Calculations on a bilayer of MoSiGeN4 (N-Si-N-Mo-N-Ge-N from the bottom) on MoSiGeN4 (N-Ge-N-Mo-N-Si-N from the bottom) sliding from AbBcBbA BcCaCcB to AbBcBbA CaAbAaC stacking (sites lettered from the bottom, anions in capitals) with DFT (LDA) (remark: not checked against measurements) yield a 2D elastic tensor component C11 of one layer of 512.5 N/m and a 2D elastic tensor component C12 of one layer of 159.6 N/m.